Computed values

formula; symmetry; system; theory; remark; result
Ga5AlAs6; C222; -2% equibiaxial strain in (001); GFN1-xTB (tight binding); -; "energy relative to the unstrained structure 5.027 meV atom⁻¹; average in-plane stress (tensile positive) -1.793 GPa"
MgCuAl4O8; F-43m; +2% uniaxial strain along [001], other dimensions held; MACE-MPA-0 (machine-learned potential); -; "energy relative to the unstrained structure 2.974 meV atom⁻¹; σ_uniaxial (tensile > 0) 4.799 GPa"
karrooite (magnesium dititanate); -; (001) in-plane biaxial strain of +2%, no out-of-plane cell relaxation; SevenNet-l3i5 (machine-learned potential); -; "energy relative to the unstrained structure 11.59 meV atom⁻¹; average in-plane stress (tensile positive) 7.560 GPa"
FePtNi; P3m1; -1% equibiaxial strain in (0001); EAM (force field); -; "energy relative to the unstrained structure 2.584 meV atom⁻¹; average in-plane stress (tensile positive) -3.478 GPa"
HfPtS4; P2/m; (100) in-plane biaxial strain of -3.6%, no out-of-plane cell relaxation; optB88-vdW; -; "energy relative to the unstrained structure 29.16 meV atom⁻¹; average in-plane stress (tensile positive) -6.679 GPa"
ordered W0.25Mo0.75S1.5Se0.5; Cm; (100) in-plane biaxial strain of +4.5%, no out-of-plane cell relaxation; PET-OMAD-S+D3(BJ) (machine-learned potential); -; "energy relative to the unstrained structure 57.51 meV atom⁻¹; average in-plane stress (tensile positive) 11.10 GPa"
SnGe; P63mc; -2.4% uniaxial strain along [0001]; GFN1-xTB (tight binding); -; "energy relative to the unstrained structure 4.778 meV atom⁻¹; σ_uniaxial (tensile > 0) -2.208 GPa"
Ti2CN; P4/mmm; [100] axis strained by +2%, remaining dimensions unchanged; GFN1-xTB (tight binding); -; "energy relative to the unstrained structure 5.415 meV atom⁻¹; σ_uniaxial (tensile > 0) 7.846 GPa"
SiPBr; Ima2; [001] axis strained by +3%, remaining dimensions unchanged; PBE+D3(BJ); -; "energy relative to the unstrained structure 1.312 meV atom⁻¹; σ_uniaxial (tensile > 0) 0.552 GPa"
Mg3CdZn2O6; Cm; ε_[010] = -1.5%, uniaxial; MACE-MPA-0 (machine-learned potential); -; "energy relative to the unstrained structure 1.026 meV atom⁻¹; σ_uniaxial (tensile > 0) -1.713 GPa"
Ge2SeTe; P21/m; +3.6% shear strain between [010] and [100]; DFT (LDA); -; "energy relative to the unstrained structure 6.198 meV atom⁻¹; shear component of the stress tensor 2.291 GPa"
LiLaV2O7; I-4m2; ε_[110] = +2%, uniaxial; PET-OMat-S (machine-learned potential); -; "energy relative to the unstrained structure 2.739 meV atom⁻¹; σ_uniaxial (tensile > 0) 3.647 GPa"
WTiO4; Cmmm; +2% biaxial strain in the (010) plane, other dimensions held; PET-OMat-S (machine-learned potential); doubtful: it relaxed to a cell whose proportions differ from the given one's by over 8%; "energy relative to the unstrained structure 14.76 meV atom⁻¹; average in-plane stress (tensile positive) 9.793 GPa"
NbMnCoAl; F-43m; -1% equibiaxial strain in (001); DFT (LDA); -; "energy relative to the unstrained structure 3.385 meV atom⁻¹; average in-plane stress (tensile positive) -4.342 GPa"
Ti7NbC4; R3m; +2.4% equibiaxial strain in (10-10); GFN1-xTB (tight binding); -; "energy relative to the unstrained structure 14.51 meV atom⁻¹; average in-plane stress (tensile positive) 7.338 GPa"
GeSi2O6; C222; -2% uniaxial strain along [001]; PET-OMat-S (machine-learned potential); -; "energy relative to the unstrained structure 1.432 meV atom⁻¹; σ_uniaxial (tensile > 0) -1.515 GPa"
barium chloride; Pnma; (100) in-plane biaxial strain of -2.25%, no out-of-plane cell relaxation; MACE-MPA-0 (machine-learned potential); -; "energy relative to the unstrained structure 6.403 meV atom⁻¹; average in-plane stress (tensile positive) -1.593 GPa"
cubic rubidium hexafluorosilicate; Fm-3m; [001] axis strained by +1%, remaining dimensions unchanged; DFT-PBE; -; "energy relative to the unstrained structure 0.117 meV atom⁻¹; σ_uniaxial (tensile > 0) 0.267 GPa"
TiSi2O6; C222; -0.75% biaxial strain in the (001) plane; rigid-ion Morse (force field); -; "energy relative to the unstrained structure 0.648 meV atom⁻¹; average in-plane stress (tensile positive) -0.894 GPa"
ordered InP0.5As0.5; Pm; +1% equibiaxial strain in (001); DFT-PBEsol; -; "energy relative to the unstrained structure 1.945 meV atom⁻¹; average in-plane stress (tensile positive) 1.155 GPa"
B2 iron rhodium; Pm-3m; (001) in-plane biaxial strain of -4.5%, no out-of-plane cell relaxation; PET-OMat-S (machine-learned potential); -; "energy relative to the unstrained structure 36.82 meV atom⁻¹; average in-plane stress (tensile positive) -13.66 GPa"
In3GaN3As; P3m1; +2% equibiaxial strain in (11-20); DFT-PBE; -; "energy relative to the unstrained structure 5.526 meV atom⁻¹; average in-plane stress (tensile positive) 2.874 GPa"
Sr5Al9; R-3m; -2% biaxial strain in the (0001) plane; PET-OMAD-S (machine-learned potential); -; "energy relative to the unstrained structure 5.207 meV atom⁻¹; average in-plane stress (tensile positive) -1.788 GPa"
NiAgCu2; R3m; ε_[0001] = -1%, uniaxial; EAM (force field); -; "energy relative to the unstrained structure 0.623 meV atom⁻¹; σ_uniaxial (tensile > 0) -1.485 GPa"